First-principles data

InGaZnO4 (amorphous, low density, 4.75 g/cm³), O atom (bonded to 2 In and 1 Ga; to 2 In, 1 Ga and 1 Zn without the defect; 2.93 Å from the defect) at an O vacancy (charge +2; the missing O was bonded to 2 In, 1 Ga and 1 Zn; nearest metals Ga at 2.1 Å, In at 2.2 Å, In at 2.7 Å, Zn at 2.9 Å and Ga at 3.1 Å)
functional: DFT-r2SCAN
remark: such values missed their lab check; a learned potential made the glass; includes a lasting rearrangement of the glass
oxygen-17 quadrupolar coupling C_Q: 4.19 MHz
EFG asymmetry parameter η: 0.53

amorphous indium gallium zinc oxide with an atomic ratio of In:Ga:Zn = 5:1:3, O atom (bonded to 3 In and 1 Zn at 2.00 to 2.22 Å), defect-free, melt-quenched sample 2
functional: DFT-r2SCAN
remark: such values missed their lab check; a learned potential made the glass; the sign means little, as η is near 1
oxygen-17 quadrupolar coupling C_Q: -2.31 MHz
EFG asymmetry parameter η: 0.92

amorphous In-Ga-Zn oxide (In:Ga:Zn = 2:1:1), O atom (bonded to 3 In and 1 Zn; 2.77 Å from the defect) at interstitial H (charge +1; as a hydroxyl; nearest metals In at 2.6 Å, In at 2.8 Å, In at 2.8 Å, In at 3.0 Å and Ga at 3.1 Å)
functional: LAK on r2SCAN geometries
remark: such values missed their lab check; a learned potential made the glass
oxygen-17 quadrupolar coupling C_Q: 3.58 MHz

amorphous In-Ga-Zn oxide (In:Ga:Zn = 3:1:1), O atom (bonded to 3 In and 1 Zn; 3.14 Å from the defect) at an O vacancy (charge 0; the missing O was bonded to 2 In and 2 Zn; nearest metals In at 1.8 Å, Zn at 2.0 Å, Zn at 2.1 Å, In at 2.4 Å and Zn at 3.2 Å)
functional: DFT-r2SCAN
remark: such values missed their lab check; a learned potential made the glass
oxygen-17 quadrupolar coupling C_Q: 3.02 MHz
EFG asymmetry parameter η: 0.67

amorphous indium gallium zinc oxide with an atomic ratio of In:Ga:Zn = 1:1:4, O atom (bonded to 1 In, 1 Ga and 1 Zn; 2.80 Å from the defect) at interstitial H (charge -1; as H on metal; nearest metals Zn at 1.6 Å, Zn at 1.7 Å, Zn at 2.9 Å, Ga at 3.2 Å and In at 3.5 Å)
functional: DFT-r2SCAN
remark: such values missed their lab check; a learned potential made the glass; usually not the lowest form at this charge; includes a lasting rearrangement of the glass
oxygen-17 quadrupolar coupling C_Q: 3.70 MHz
EFG asymmetry parameter η: 0.48

amorphous In2O3, O atom (bonded to 4 In at 2.18 to 2.34 Å), defect-free, melt-quenched sample 3
functional: HSE06 on r2SCAN geometries
remark: such values missed their lab check; a learned potential made the glass
oxygen-17 quadrupolar coupling C_Q: 2.14 MHz

amorphous indium gallium zinc oxide with an atomic ratio of In:Ga:Zn = 1:3:2, O atom (neighbours Ga at 1.83 Å (which has 4 O), Zn at 1.92 Å (4 O), Zn at 1.92 Å (4 O); 3.5 Å from the defect) at an O vacancy (charge 0; the missing O was bonded to 2 In and 1 Ga; nearest metals Ga at 1.6 Å, In at 1.7 Å, In at 2.2 Å, Zn at 2.7 Å and Ga at 2.7 Å)
functional: HSE06 on r2SCAN geometries
remark: such values missed their lab check; a learned potential made the glass
oxygen-17 quadrupolar coupling C_Q: 5.09 MHz
EFG asymmetry parameter η: 0.76

amorphous indium gallium zinc oxide with an atomic ratio of In:Ga:Zn = 5:1:6, O atom (bonded to 1 In, 1 Ga and 2 Zn at 1.88 to 2.29 Å), defect-free, melt-quenched sample 3
functional: DFT-r2SCAN
remark: such values missed their lab check; a learned potential made the glass
oxygen-17 quadrupolar coupling C_Q: -2.03 MHz
EFG asymmetry parameter η: 0.18

amorphous In-Ga-Zn oxide (In:Ga:Zn = 3:1:2), O atom (bonded to 1 In, 1 Ga and 3 Zn; to 1 Ga and 3 Zn without the defect; 3.02 Å from the defect) at an O vacancy (charge 0; the missing O was bonded to 1 In, 2 Ga and 1 Zn; nearest metals In at 1.7 Å, Ga at 2.0 Å, Zn at 2.1 Å, Ga at 2.2 Å and In at 3.7 Å)
functional: HSE06 on r2SCAN geometries
remark: such values missed their lab check; a learned potential made the glass; it may ionize in a larger cell
oxygen-17 quadrupolar coupling C_Q: 2.36 MHz

amorphous In-Ga-Zn oxide (In:Ga:Zn = 10:1:1), O atom (bonded to 3 In; 3.94 Å from the defect) at interstitial H (charge +1; as a hydroxyl; nearest metals Zn at 2.2 Å, In at 2.5 Å, In at 2.6 Å, In at 2.7 Å and In at 2.9 Å)
functional: HSE06 on r2SCAN geometries
remark: such values missed their lab check; a learned potential made the glass
oxygen-17 quadrupolar coupling C_Q: -3.07 MHz

a-InGaO (In:Ga = 3:1), O atom (bonded to 3 In and 1 Ga; 2.94 Å from the defect) at an O vacancy holding two H (charge 0; as two H on metals; the missing O was bonded to 1 In and 2 Ga; nearest metals Ga at 1.8 Å, In at 2.2 Å, Ga at 2.5 Å, Ga at 2.9 Å and Ga at 3.5 Å)
functional: LAK on r2SCAN geometries
remark: such values missed their lab check; a learned potential made the glass
oxygen-17 quadrupolar coupling C_Q: 2.56 MHz

amorphous In-Ga-Zn oxide (In:Ga:Zn = 2:1:2), O atom (bonded to 1 In and 2 Zn; 3.71 Å from the defect) at an O vacancy (charge 0; the missing O was bonded to 1 In and 3 Zn; nearest metals Zn at 1.5 Å, Zn at 1.6 Å, In at 2.0 Å, Zn at 3.1 Å and Ga at 3.6 Å)
functional: DFT-r2SCAN
remark: such values missed their lab check; a learned potential made the glass
oxygen-17 quadrupolar coupling C_Q: 5.17 MHz
EFG asymmetry parameter η: 0.72

amorphous indium gallium zinc oxide with an atomic ratio of In:Ga:Zn = 4:2:3, O atom (bonded to 2 In and 1 Zn at 1.86 to 2.05 Å), defect-free, melt-quenched sample 6
functional: LAK on r2SCAN geometries
remark: such values missed their lab check; a learned potential made the glass
oxygen-17 quadrupolar coupling C_Q: 5.11 MHz

a-InZnO (In:Zn = 1:1), O atom (bonded to 3 In and 1 Zn; 3.48 Å from the defect) at an O vacancy (charge +2; the missing O was bonded to 2 In and 2 Zn; nearest metals Zn at 2.1 Å, In at 2.3 Å, In at 2.5 Å, Zn at 3.0 Å and Zn at 3.1 Å)
functional: DFT-r2SCAN
remark: such values missed their lab check; a learned potential made the glass; the sign means little, as η is near 1
oxygen-17 quadrupolar coupling C_Q: 1.70 MHz
EFG asymmetry parameter η: 0.97

amorphous indium gallium zinc oxide with an atomic ratio of In:Ga:Zn = 3:2:1, O atom (bonded to 2 In and 1 Ga; 3.23 Å from the defect) at an O vacancy (charge +2; the missing O was bonded to 2 In and 1 Ga; nearest metals In at 2.0 Å, In at 2.4 Å, Ga at 2.6 Å, Ga at 3.0 Å and Ga at 3.4 Å)
functional: HSE06 on r2SCAN geometries
remark: such values missed their lab check; a learned potential made the glass
oxygen-17 quadrupolar coupling C_Q: 4.82 MHz

a-GaZnO (Ga:Zn = 1:5), O atom (bonded to 2 Ga and 1 Zn at 1.84 to 1.93 Å), defect-free, melt-quenched sample 2
functional: LAK on r2SCAN geometries
remark: such values missed their lab check; a learned potential made the glass
oxygen-17 quadrupolar coupling C_Q: 4.95 MHz